Simulation summary

| Crystal | Space group | Method | Result |
|---|---|---|---|
| La4Zn2S | C2/m | DFT-r2SCAN | magnitude of CQ(S) 1.01 MHz; maximum sulfur nuclear quadrupole resonance (NQR) frequency 0.514 MHz |
| BaHgNiF6 | P-31c | r²SCAN+U | magnitude of CQ(Hg) 108 MHz; maximum mercury nuclear quadrupole resonance (NQR) frequency 53.8 MHz; principal EFG component Vzz at the Ni site -0.016 ×10²¹ V/m²; magnitude of CQ(Ni) 0.063 MHz; maximum nickel nuclear quadrupole resonance (NQR) frequency 0.031 MHz |
| Ir2AuSn4 | R-3m | DFT-r2SCAN | magnitude of CQ(Au) 429 MHz; maximum gold nuclear quadrupole resonance (NQR) frequency 214 MHz |
| KHgCrF6 | P-31c | r²SCAN+U | magnitude of CQ(Hg) 148 MHz; maximum mercury nuclear quadrupole resonance (NQR) frequency 74.0 MHz |